HgCs2Se2 (space group C2/m) ((001)-plane biaxial strain: +1.2%) was studied in DFT (r2SCAN), where its m_h* (harmonic average over directions) equals 1.278 m0, its E_strain equals 0.894 meV atom⁻¹ and its avg. in-plane stress (+ = tension) equals 0.289 GPa.

Within DFT (r2SCAN), TiCa2O4 (space group I4/mmm) is found to have a m_h* (harmonic average over directions) of 1.387 m0.

C6HF5O (space group Cc) (uniaxial strain ∥ [100]: -1%) was studied in r2SCAN+D3(BJ)-ATM (remark: doubtful), where its m_h* (harmonic average over directions) equals 7.095 m0.

Within DFT (PBEsol), Cd3BeS4 (space group I-42m) (uniaxial strain ∥ [110]: +2%) is found to have a m_h* (harmonic average over directions) of 0.380 m0, an E_strain of 1.721 meV atom⁻¹ and an axial stress under uniaxial loading (tensile positive) of 1.355 GPa.

Al2GaSc3N6 (space group Cm) (uniaxial strain ∥ [001]: -1.6%) was studied in SCAN, where its m_h* (harmonic average over directions) equals 0.608 m0, its E_strain equals 2.772 meV atom⁻¹ and its axial stress under uniaxial loading (tensile positive) equals -4.115 GPa.

Within DFT (PBEsol), GaIrTiCa (space group F-43m) is found to have a m_h* (harmonic average over directions) of 0.999 m0.

AuNaSe (space group Cmme) was studied in N12, where its m_h* (harmonic average over directions) equals 0.942 m0, its polycrystalline shear modulus in the Voigt-Reuss-Hill approximation equals 7.64 GPa, its isotropic Young's modulus in the Voigt–Reuss–Hill (VRH) scheme equals 20.70 GPa, its isotropic Poisson ratio (VRH) equals 0.354 and its aggregate compressional wave velocity V_P equals 2.325 km s⁻¹.

Within TASK, Ba2Ca2Sb2Se (space group I4/mmm) is found to have a m_h* (harmonic average over directions) of 0.630 m0.

Within DFT (PBEsol), HfZnCuLiS4 (space group P222) (uniaxial strain ∥ [010]: +2%) is found to have a m_h* (harmonic average over directions) of 1.275 m0, an E_strain of 0.817 meV atom⁻¹ and an axial stress under uniaxial loading (tensile positive) of 0.703 GPa.

Within rev-vdW-DF2, SiSSe (space group P2_1/c) (+2% strain along the [001] axis, no transverse cell relaxation) (remark: doubtful) is found to have a m_h* (harmonic average over directions) of 1.576 m0.

Within DFT (r2SCAN), InAsS3Se (space group P1) (fixed InPS3Se cell) is found to have a m_h* (harmonic average over directions) of 0.838 m0, a polycrystalline shear modulus in the Voigt-Reuss-Hill approximation of 11.63 GPa, an isotropic Young's modulus in the Voigt–Reuss–Hill (VRH) scheme of 30.24 GPa, an isotropic Poisson ratio (VRH) of 0.300 and an aggregate compressional wave velocity V_P of 3.233 km s⁻¹.

Lu3NbO7 (space group Cmcm) was studied in DFT (r2SCAN), where its m_h* (harmonic average over directions) equals 3.188 m0.

C7H4Br2Se (space group P2_1/m) was studied in HSE06+D3(BJ) (remark: doubtful), where its m_h* (harmonic average over directions) equals 3.203 m0.

B8P6SbAs (space group Amm2) (uniaxial strain ∥ [001]: -3.6%) was studied in DFT (r2SCAN), where its m_h* (harmonic average over directions) equals 0.319 m0, its E_strain equals 15.41 meV atom⁻¹ and its axial stress under uniaxial loading (tensile positive) equals -10.63 GPa.

Within DFT (PBEsol), CN (space group Pnnm) is found to have a m_h* (harmonic average over directions) of 0.631 m0.

Within r2SCAN+D3(BJ), SiH3BrClF (space group Pnma) (remark: doubtful) is found to have a m_h* (harmonic average over directions) of 3.591 m0.

Pb7Se3Te4 (space group R3m) was studied in DFT (r2SCAN), where its m_h* (harmonic average over directions) equals 0.158 m0.

Within r2SCAN+rVV10, Ge4SeTe3 (space group Pm) is found to have a m_h* (harmonic average over directions) of 0.131 m0.

Within r2SCAN+rVV10, β-Si3N4 (space group P63/m) (-1.6% uniaxial strain along [0001]) is found to have a m_h* (harmonic average over directions) of 1.074 m0, an E_strain of 4.501 meV atom⁻¹ and an axial stress under uniaxial loading (tensile positive) of -8.785 GPa.

C10H18Br2N4S2Sn (space group P-1) was studied in rVV10 (remark: doubtful), where its m_h* (harmonic average over directions) equals 4.400 m0.

B7As3Sb4 (space group R3) ((0001)-plane biaxial strain: -3.6%) was studied in mTASK, where its m_h* (harmonic average over directions) equals 0.196 m0.

Within LMBJ, K4Au2PBi (space group Amm2) (uniaxial strain ∥ [100]: -1%) (remark: doubtful) is found to have a m_h* (harmonic average over directions) of 2.081 m0.

C2H6Mg (space group P2_1/c) was studied in mTASK, where its m_h* (harmonic average over directions) equals 1.535 m0.

fcc Ar (space group Fm-3m) (-0.8% biaxial strain in the (111) plane) was studied in DFT (LDA) (remark: doubtful), where its m_h* (harmonic average over directions) equals 1.829 m0.